extra Sb atom in organosilicate glass (SiCOH) with one methyl group to each Si, midgap Fermi level | PBEsol on r2SCAN geometries (remark: not checked against measurements; the glass is a bond-switching model) | most stable charge state 0.00 e
4H-silicon carbide, arsenic at the silicon position neighboring the silicon vacancy (AsSi–VSi), in the lowest-lying minimum on its diffusion path | DD-r2SCAN (remark: a rival form or path lies close; the supercell may bias an open shell's anisotropy; not checked against measurements) | lowest principal value of the elastic dipole (positive if it expands the crystal) (charge -2, Fermi level at the valence band top) 3.1 eV | middle principal value of the elastic dipole (positive if it expands the crystal) (charge -2, Fermi level at the valence band top) 7.5 eV | highest principal value of the elastic dipole (positive if it expands the crystal) (charge -2, Fermi level at the valence band top) 14.7 eV
a free-standing (111) film of 5 cation layers cut from cubic (Fm-3m) HfO2, at -3% biaxial strain, bare, held to its symmetry | r2SCAN+rVV10 (remark: not checked against measurements; keeps its phase only while its symmetry is held; the k-mesh can miss a band edge) | ionisation energy (mean of both faces) 7.54 eV | electron affinity (mean of both faces) 2.94 eV | calculated band gap (counting any surface states) 4.59 eV
amorphous InGaZnO4 of low density (5.24 g/cm³), O atom (bonded to 3 In at 2.06 to 2.11 Å), defect-free, quenched sample 6 | LAK on r2SCAN geometries (remark: such values missed their lab check; a learned potential made the glass) | quadrupole coupling C_Q of ¹⁷O 4.47 MHz
gaseous Ru(allyl)Cl(CO)2⁻, doublet, anion of: (allyl)dicarbonylchlororuthenium | ωB97X-D3(BJ) | smallest C-Ru-allyl angle 100 degrees | largest C-Ru-allyl angle 134 degrees | Cl-Ru-allyl angle 95 degrees
the gas-phase dissociative electron attachment e⁻ + GaCl2(OtBu) → GaCl2⁻ + OtBu | ωB97M-V//ωB97X-D3(BJ) (remark: not checked against measurements) | thermochemical threshold energy at 0 K 0.60 eV
methylated amorphous SiO2 (a model of SiOCH), with 2.8 Si-CH3 and 1.4 OH per nm², reaction O-H* + acetone → O-(acetone·H)*, 1.45 nm² cell, gas at 10 Pa | transition-state theory on r2SCAN+rVV10 (remark: this method missed its lab check on sticking probabilities; one patch of a glass that a learned potential made; the product can fall back, so it assumes a further step that takes 1 s; the slab may have a lower form) | log10 of the net rate per site in s⁻¹, ignoring competing reactions (150 °C) -12.8 | log10 of the net rate per site in s⁻¹, ignoring competing reactions (250 °C) -11.2 | log10 of the net rate per site in s⁻¹, ignoring competing reactions (350 °C) -11.6 | log10 of the net rate per site in s⁻¹, ignoring competing reactions (450 °C) -12.0
OH-terminated amorphous Al2O3 (7.2 OH nm⁻²), H2 adsorbed on a full inhibitor layer of ethanol (bound by EtOH + OH* → C2H5O* + H2O; 5.4 per nm²), 1.11 nm² supercell | rev-vdW-DF2//r2SCAN+rVV10 (remark: r2SCAN+rVV10 missed its lab check on layers' densities and losses; one patch of a glass that a learned potential made; the reference surface relaxed to a lower form; the slab has a lower form) | molecular adsorption energy (negative if bound) -0.05 eV
the aqueous equilibrium [YF2(H2O)6]⁺ + F⁻ ⇌ [YF3(H2O)4] + 2 H2O | PBE0-D3(BJ)/SMD//B3LYP-D4 with 12 explicit outer waters (remark: the same calculation in ωB97M-V/SMD missed its lab check; the method's mean absolute error on like measurements is 2.2 log units) | log10 of the binding constant at 25 °C 3.9
a-InGaZnO (In:Ga:Zn = 1:3:6), O atom (bonded to 1 Ga and 3 Zn; 2.99 Å from the defect) at an O vacancy holding two H (charge 0; as two H on metals; the missing O was bonded to 1 Ga and 3 Zn; nearest metals Ga at 1.9 Å, Zn at 2.0 Å, Zn at 2.0 Å, Zn at 2.3 Å and Ga at 3.4 Å) | HSE06 on r2SCAN geometries (remark: such values missed their lab check; a learned potential made the glass) | quadrupole coupling C_Q of ¹⁷O -2.89 MHz
amorphous In-Ga-Zn oxide (In:Ga:Zn = 1:2:1), In atom (neighbours O at 2.07, 2.11, 2.13, 2.17 and 2.23 Å; nearest metal Ga at 3.09 Å; 5.04 Å from the defect) at an O vacancy holding one H (charge 0; as H on metal; the missing O was bonded to 3 In and 1 Ga; nearest metals Ga at 2.2 Å, In at 2.4 Å, In at 2.5 Å, In at 2.6 Å and Zn at 3.1 Å) | DFT-r2SCAN (remark: a learned potential made the glass; it may ionize in a larger cell; this form is never the stable one in HSE06) | net s spin on the atom (in its PAW sphere) 0.003 electrons | net p spin on the atom (in its PAW sphere) 0.000 electrons | net d spin on the atom (in its PAW sphere) 0.000 electrons
TlCu2S2 (I4/mmm), r2SCAN structure | PBEsol + Boltzmann transport with a constant mean free path (remark: the same calculation in r2SCAN missed its lab check; so anisotropic that a polycrystal's value can lie far from the mean) | ordinary weak-field Hall coefficient at 295 K (negative if electron-like) (field along a) 3.64 ×10⁻¹⁰ m³/C | ordinary weak-field Hall coefficient at 295 K (negative if electron-like) (field along c) 4.19 ×10⁻¹⁰ m³/C | ordinary weak-field Hall coefficient at 295 K (negative if electron-like) (averaged over directions) 3.82 ×10⁻¹⁰ m³/C
gas-phase reaction Hf(NMe2)3(NEt2) → HfH(NMe2)3 + EtN=CHMe | r2SCAN-D4//PBE0-D3(BJ) (remark: not checked against measurements) | reaction enthalpy at 298 K 171.0 kJ/mol
VO3 (vanadium oxide) (C2/m) | rev-vdW-DF2 (remark: has imaginary modes; open d shells are described poorly without a U) | volume 14.3 Å³/atom
Sb(OEt)3 adsorbed on bare Cu(111), associative (non-dissociative) adsorption at 0.67 nm⁻² | rev-vdW-DF2 (remark: partly dissociated, with a bond stretched by over 18%) | shortest bond from adsorbate Sb to surface Cu 2.51 Å
Cu2O(100) slab with 5.6 bridge-bonded OH per nm² (native Cu oxide model), reaction Ru(EtCp)2 → C14H17Ru* + H* (by C-H scission; Ru(EtCp)2 = bis(ethylcyclopentadienyl)ruthenium) at a full inhibitor layer of butylphosphonic acid (bound by BuPO3H2 + OH* → PC4H10O3* + H2O; 5.6 per nm²), less one molecule per cell,, in-plane cell area 1.43 nm², pressure of the gas 10 Pa | transition-state theory on optB88-vdW//r2SCAN+rVV10 (remark: not checked against measurements; a surface atom is drawn up, over an unknown barrier; from a constrained structure, not a true saddle; the reference layer relaxed to a lower form; with estimated vibrations) | Arrhenius activation energy of the reaction from the adsorbed state (250 °C) 3.41 eV | log10 of the rate constant of the reaction from the adsorbed state in s⁻¹ (250 °C) -18.8 | log10 of the reaction probability per collision (250 °C) -28.7
amorphous gallium-zinc oxide (5:1 Ga:Zn), Ga atom (bonded to 4 O; 2.27 Å from the defect) at an O vacancy (charge +2; the missing O was bonded to 3 Ga; nearest metals Ga at 2.3 Å, Ga at 2.3 Å, Ga at 2.6 Å, Ga at 2.8 Å and Ga at 3.5 Å) | DFT-r2SCAN (remark: not checked against measurements; a learned potential made the glass; without the cell's charged background, about 0.2 eV higher per unit of positive charge; with the core hole its sign may differ) | initial-state Ga 1s binding-energy shift (relative to its element's mean in the defect-free film) 0.34 eV | initial-state Ga 1s binding-energy shift (relative to the same atom without the defect) 0.16 eV
SiH3 adsorbate on a Sc/Si-terminated ScSi(010) slab (bulk axes c < a < b) | rev-vdW-DF2 | shortest bond from adsorbate Si to surface Sc 2.82 Å | shortest bond from adsorbate H to surface Sc 2.09 Å | longest Si-H bond length within the adsorbate 1.57 Å
interstitial N in a stack of orthorhombic Hf0.5Zr0.5O2 between TiN(111) electrodes with 5.6 more O per nm², 1.4 Å from the outermost electrode layer at interface 2, areal density 6.3×10¹³ cm⁻² | DFT-HSE06 (remark: one site in one model; the defect moves or rebonds away from this site; run without spin; not checked against measurements) | formation energy at the electrode's Fermi level (against N2 molecules) -1.52 eV
a-InGaZnO (In:Ga:Zn = 2:1:1), In atom (with a share of the trapped electrons; neighbours O at 2.14, 2.18, 2.18 and 2.35 Å; nearest metal In at 2.80 Å; 4.04 Å from the defect) at interstitial H (charge -1; as a hydroxyl; nearest metals In at 2.6 Å, In at 2.7 Å, Zn at 2.8 Å, Ga at 2.8 Å and Zn at 3.2 Å) | HSE06 on r2SCAN geometries (remark: such values missed their lab check, which had only other elements; a learned potential made the glass; it may ionize in a larger cell; metals trap two of the electrons, and in HSE06 such forms are almost never as stable as charge +1) | quadrupole coupling C_Q of ¹¹⁵In -233 MHz | field-gradient asymmetry η 0.70
gallium(III) arsenide (F-43m), under [110] uniaxial tensile stress | DFT-r2SCAN | transverse strain (perpendicular to the load and to [001], at 1% tensile strain) 0.0 % | transverse strain (perpendicular to the load and to [001], at 2.5% tensile strain) 0.0 % | transverse strain (perpendicular to the load and to [001], at 5% tensile strain) 0.0 % | transverse strain (perpendicular to the load and to [001], at 7.5% tensile strain) -0.1 % | transverse strain (perpendicular to the load and to [001], at 10% tensile strain) 0.0 % | transverse strain (perpendicular to the load and to [001], at 12.5% tensile strain) 0.1 %
wurtzite-type CoO(0001) surface with a bridging OH coverage of 5.7 nm⁻² (model of the native oxide of Co), inhibitor layer of 3-hexyne (bound by hexyne + H* → C6H11*), surface cell area 1.40 nm², 0.7 molecules nm⁻² | r2SCAN+rVV10 (remark: this layer may not form) | highest occupied level of the slab (relative to vacuum) -4.04 eV | lowest unoccupied level of the slab (relative to vacuum) -3.07 eV
O–H bond scission in adsorbed OH on Mo(110) with an O precoverage of 8.0 × 10^14 cm⁻², surface cell area 1.12 nm² | rev-vdW-DF2 (remark: not checked against measurements) | reaction energy (each species adsorbed separately) -0.62 eV
Rb3Cu8Se6 (rubidium copper selenide) (C2/m), crystal structure from r²SCAN, cell edges b, c, a in order of increasing length | HSE06 + Boltzmann transport with a constant mean free path (remark: the same calculation in r2SCAN missed its lab check; so anisotropic that a polycrystal's value can lie far from the mean; numerically unsure, as it hardly conducts in one direction) | apparent carrier density from the size of the mean Hall coefficient at 295 K 0.939 ×10²² cm⁻³